DFT results

At the LAK level, Na2ScBiSe2S2 in P2/m (+1% biaxial strain in the (001) plane) shows a theoretical smallest direct gap of 2.320 eV.

According to r²SCAN, rhombohedral In$_5$GaAlN$_7$ in R3m (under uniaxial strain of -1.5% in the [0001] direction) has a ⟨ε$_⊥$⟩ of 0.305 %.

Experiment gives CuGaSe2 (I-42d) a = 5.618, c = 11.01 Å (chalcopyrite, 298 K) and a density of 5.56 g/cm³ (chalcopyrite). According to HSE06, chalcopyrite CuGaSe2 in I-42d has a cell parameter a of 5.645 Å, a unit-cell parameter c of 11.11 Å, a D$_{calc}$ of 5.464 g/cm3, a mean nearest-neighbour distance of 2.429 Å, a d$_{min}$(Ga–first shell) of 2.427 Å and a distance from gallium to the furthest atom in its first coordination sphere of 2.427 Å.

According to PET-OMat-S (machine-learned potential), Ru5CoNi2 in I4/mmm has a K$_0$ of 251 GPa.

At the r²SCAN level, trigonal W$_2$Ru$_7$Co in P3m1 (+4.5% shear, axes [1-100] and [0001]) (remark: doubtful) shows a ΔE vs. the undeformed cell of 11.44 meV/atom and a τ of 5.772 GPa.

At the r²SCAN+D3(BJ) level, triclinic selenium dioxide in P1 shows a K$_0$ of 23 GPa.

According to HSE06, tetragonal Na$_2$Zn$_2$SbAs in P-4m2 has a theoretical smallest direct gap of 0.537 eV and an orientationally averaged effective hole mass (harmonic average) of 0.106 m0.

At the EAM (force field) level, orthorhombic Zr$_2$Co$_2$Au in Immm (remark: doubtful: it relaxed to a cell whose proportions differ from the given one's by over 8%) shows a lowest ω$_{opt}$(Γ) (< 0 if imaginary) of 19.39 cm-1.

According to LDA, ZrRuCoAl in F-43m (on the lattice of ZrRuCoGa) has a magnetization M of 0.00 μB per atom.

At the PBEsol level, tetragonal WRu$_2$Zn in P4/mmm (remark: without LO-TO splitting) shows an ω$_{max}$(Γ) of 221 cm-1.

According to HSE06, monoclinic Ti$_4$PtS$_{10}$ in C2/m ((001) plane strained biaxially by +3%) has a theoretical smallest direct gap of 1.052 eV.

According to r²SCAN, orthorhombic V$_2$Pt$_3$ in Immm ((100) plane strained biaxially by +1.5%) has a distance from platinum to the furthest atom in its first coordination sphere of 2.830 Å and an out-of-plane strain normal to (100) of -0.757 %.